Computed values

PBEsol run on Ga2SeS, 2D sheet (remark: doubtful) finished: conduction band minimum below the vacuum level = 3.83 eV
PBEsol run on Rh2O3(II)-type alumina finished: D_calc = 4.045 g/cm³, mean nearest-neighbour distance = 1.864 Å, lattice parameter a = 7.030 Å, unit-cell edge length b = 4.812 Å, lattice parameter c = 4.949 Å, Al-site bond length averaged over the 6 nearest neighbours = 1.930 Å [lab value: Al2O3 (phase not stated): density = 3.97 g/cm³ (298 K, fiber)]
SevenNet-l3i5 (machine-learned potential) run on CuFe5Se6 in P-3m1, -2% uniaxial strain along [11-20] finished: energy relative to the unstrained structure = 1.125 meV per atom, stress along the uniaxial loading direction (positive for tension) = -1.106 GPa
PBE0@PBE run on Y2AlN3 in P63mc finished: calculated band gap = 3.48 eV
PBE run on Zr3Si3N8 in P-6, on the lattice of Ge3Si3N8 (remark: doubtful: a control may not isolate what it is meant to, or may not be quite as described) finished: calculated band gap = 1.16 eV
PBE run on GeSi3O8 in Fmm2 finished: CBM effective mass = 0.72 mₑ
PBE run on K2CuF4 (potassium tetrafluorocuprate(II)) in C2/m finished: largest on-site spin moment = 0.699 μ_B
PBE run on PbCdSe2O6 in Pm finished: calculated band gap = 2.91 eV
r2SCAN run on TiCrCSi in R3m finished: V/N = 11.9 Å3/atom
rigid-ion Morse (force field) run on tetragonal calcium titanate in I4/mcm, +1.5% uniaxial strain along [100] finished: energy relative to the unstrained structure = 1.871 meV per atom, stress along the uniaxial loading direction (positive for tension) = 3.534 GPa
PBEsol run on wurtzite SiGe, -3.6% uniaxial strain along [0001] finished: V/N = 20.7 Å3/atom
PBEsol run on SrZrPt2Bi2 in R3m, +2.25% biaxial strain in the (0001) plane, other dimensions held finished: mean nearest-neighbour distance = 2.789 Å, d_min(Sr–first shell) = 3.114 Å, longest Sr–neighbour distance in the first coordination sphere = 3.475 Å